BaPdP2O7(100) (space group Pnma, orthorhombic)
functional: DFT (r2SCAN)
surface energy per unit area: 0.79 J/m^2

AgBi3(011) (space group Imm2, orthorhombic)
functional: r²SCAN+D4
surface energy per unit area: 0.41 J/m^2

Heusler Rh2CuSn(110) (space group Fm-3m, cubic)
functional: DFT (r2SCAN)
surface energy per unit area: 1.72 J/m^2

barite (barium sulfate), (101) slab
functional: DFT (r2SCAN)
surface energy per unit area: 0.53 J/m^2

Fe7Co4Ga(20-1) (space group P-1, triclinic)
functional: DFT (r2SCAN)
surface energy per unit area: 2.42 J/m^2

V6MnGa(221) (space group Pm-3, cubic)
functional: DFT (r2SCAN)
surface energy per unit area: 2.74 J/m^2

melilite-type Ca2ZnSi2O7(101)
functional: DFT (r2SCAN)
surface energy per unit area: 0.94 J/m^2

CdGa2SnAs4 (space group I-42m), (110) surface
functional: r²SCAN+rVV10
surface energy per unit area: 0.74 J/m^2

Zr3InN (space group Cmcm), (011) surface
functional: DFT (LDA)
surface energy per unit area: 1.87 J/m^2

Co3Sn5Ge(010) (space group C2/m, monoclinic)
functional: DFT (r2SCAN)
surface energy per unit area: 0.93 J/m^2

Ca2Al3Si(0001) (space group P6/mmm, hexagonal)
functional: DFT (r2SCAN)
surface energy per unit area: 0.97 J/m^2

LiCN (lithium cyanide) (space group Pnma, orthorhombic), (110) slab
functional: DFT (r2SCAN)
surface energy per unit area: 0.21 J/m^2

Ca2CeO4(010) (space group Pbam, orthorhombic)
functional: DFT (r2SCAN)
surface energy per unit area: 0.92 J/m^2

Ca3Al2N4(100) (space group C2/c, monoclinic)
functional: r²SCAN+rVV10
remark: may be polar
surface energy per unit area: 1.84 J/m^2

LiCaAlF6 (lithium calcium aluminum fluoride) (space group P-31c, trigonal), (10-12) slab
functional: DFT (r2SCAN)
surface energy per unit area: 0.70 J/m^2

Li13P4N10Br3(100) (space group Fm-3m, cubic)
functional: DFT (r2SCAN)
remark: may be polar
surface energy per unit area: 1.26 J/m^2

Ag5In2 (space group Cccm), (101) surface
functional: DFT (r2SCAN)
surface energy per unit area: 0.80 J/m^2

Cu2Sn (space group P63/mmc), (10-12) surface
functional: DFT (r2SCAN)
remark: perhaps lowered by a distortion
surface energy per unit area: 0.02 J/m^2

monazite-type neodymium arsenate(001)
functional: DFT (r2SCAN)
surface energy per unit area: 0.71 J/m^2

Mg2Ni4C (space group Fd-3m), (311) surface, no spin
functional: DFT (r2SCAN)
remark: perhaps lowered by a distortion
surface energy per unit area: 0.65 J/m^2

Ti3IrN(011) (space group Cmcm, orthorhombic)
functional: DFT (r2SCAN)
surface energy per unit area: 2.25 J/m^2

KCu3Sb2(001) (space group C2/m, monoclinic)
functional: DFT (r2SCAN)
surface energy per unit area: 0.34 J/m^2

Heusler Rh2MnGe(331)
functional: DFT (r2SCAN)
surface energy per unit area: 1.70 J/m^2

SrTb2Se4(001) (space group Pnma, orthorhombic)
functional: DFT (r2SCAN)
surface energy per unit area: 0.58 J/m^2